DFT results

Within LAK on r2SCAN geometries, an O atom (bonded to 3 Ga; 2.78 Å from the defect) at an O vacancy (charge 0; the missing O was bonded to 3 Ga; nearest metals Ga at 1.4 Å, Ga at 1.6 Å, Ga at 2.3 Å, Ga at 3.1 Å and Ga at 3.6 Å) in Ga2O3 with an amorphous structure (remark: such values missed their lab check; a learned potential made the glass) is found to have a ¹⁷O quadrupolar coupling constant C_Q of 4.63 MHz.
An O atom (bonded to 3 In and 1 Ga; 2.79 Å from the defect) at an O vacancy (charge 0; the missing O was bonded to 2 Ga and 1 Zn; nearest metals Ga at 1.5 Å, Ga at 1.7 Å, Zn at 2.1 Å, Ga at 3.2 Å and In at 3.5 Å) in amorphous In-Ga-Zn oxide (In:Ga:Zn = 10:1:1) was studied in LAK on r2SCAN geometries (remark: such values missed their lab check; a learned potential made the glass; it may ionize in a larger cell), where its ¹⁷O quadrupolar coupling constant C_Q equals -2.14 MHz.